Q: What does r2SCAN give for an O atom (bonded to 2 In and 2 Zn; 1.81 Å from the defect) at interstitial H (charge +1; as a hydroxyl; nearest metals Zn at 2.3 Å, Zn at 2.5 Å, In at 2.5 Å, In at 2.6 Å and In at 2.8 Å) in amorphous InGaZnO4 (remark: not checked against measurements; a learned potential made the glass; without the cell's charged background, about 0.2 eV higher per unit of positive charge; with the core hole its sign may differ)?
A: The ΔEB(O 1s, initial state) with respect to the pristine-film O average is -0.33 eV and the initial-state O 1s core-level binding energy shift relative to the same atom in the defect-free structure is 0.13 eV.